r2SCAN on r2SCAN+rVV10 geometries run on clean Pd(111), reacted SiH2Cl2 (split into Cl2Si (on Pd) and 2 × H (on Pd)), adsorbed at a surface density of 0.95 × 10¹⁴ per cm² (remark: other products may be lower) finished: work function with the adsorbate = 5.42 eV
r2SCAN+rVV10 run on TiN/o-Hf0.5Zr0.5O2/TiN stack in short circuit ((001)-oriented Pca2_1 film, Ti-terminated (111) electrodes), 8 cation planes thick, ordered alloy, rock-salt TiN strained to fit the film, abrupt single-domain model, polarization counted from cubic fluorite, with Y in place of all the outermost cations and 1/2 O removed for each outermost cation at its top interface, polarized away from the top interface (remark: not checked against measurements; the film became distorted at an interface) finished: out-of-plane polarization in the film's middle as a share of the bulk's = 73 %
HSE06-D3(BJ) run on α-quartz SiO2(10-10) with a vicinal silanol density of 7.6 nm⁻², band of the bend of OH bonded to Si (one mode per cell) at the reacting site before the step O-H* + SiMe3(NMe2) → O-SiMe3* + HNMe2, 1.3 nm² surface cell (remark: such values missed their lab check in r2SCAN+rVV10) finished: harmonic wavenumber = 1009 cm-1
r2SCAN run on A-lanthana, C atom occupying a La lattice site (C_La), charge +1, at a 4-fold site of O, 4-fold site of O and a 4-fold site of O, C1 symmetry, local vibrational mode: the 5th highest of 6, mostly of atoms other than the defect's C (remark: its lab check passed, but had no case like this; the structure may be metastable in r2SCAN) finished: harmonic wavenumber = 661 cm-1, harmonic wavenumber (¹³C in place of ¹²C at the defect's C) = 660 cm-1
RPBE ΔSCF on r2SCAN+rVV10 geometries run on bare Cu(111), C atom (in C8H13Pt; bonded to 3 H and C) of the adsorbed product of the step Pt(MeCp)Me3 → Pt(MeCp)Me2* + Me*, coverage 1.14 per nm² (remark: not checked against measurements; the product may have lower forms; the hole is probably overscreened in this small cell; a charge-transfer final state, so the main line may lie higher) finished: core-level C 1s binding-energy shift (relative to C bonded to 3 H and C in gaseous Pt(MeCp)Me3, after adding the adsorbate-free surface's work function) = -0.51 eV
PBEsol on r2SCAN geometries run on amorphous AlN with one added Ag atom, defect charge +1, ensemble average over cells (remark: not checked against measurements; a learned potential made the glass; a lower path may be missing) finished: barrier to migrate 10 Å from its lowest site = 2.75 eV
PBEsol run on clean Ir(111), band of the bend of CH bonded to two C and Ru (mixed with the rock of CH2 bonded to two C; the 4th highest in wavenumber of 5 such; 8 modes per cell) at the reacting site after the step Ru(EtCp)2 → C14H17Ru* + H* (Ru(EtCp)2 dissociates at a C-H bond of an ethyl's CH3), 1.0 nm² surface cell (remark: not checked against measurements; the product may have lower forms) finished: infrared intensity (per cell, field normal to the surface) = 8.9 km/mol
HSE06 ΔSCF on r2SCAN+rVV10 geometries run on clean β-Si3N4(10-10) surface, C atom (bonded to 3 H and C; C-C 1.52 Å) of intact adsorbed ZnEt2, adsorbed at a surface density of 0.76 × 10¹⁴ per cm² (remark: its lab check passed, but had no case like this; at best metastable, as a reacted form is lower) finished: core-level C 1s binding energy (from the vacuum level of the adsorbate-free surface, calibrated to one measured line) = 289.97 eV